HSE06 gives PdSnTe [F-43m] a lowest optical phonon at the zone centre (negative if imaginary) of 98.12 cm⁻¹.

optPBE-vdW gives Ni₄Ti [I4/m, no. 87] an energy of formation of -0.31 eV per atom.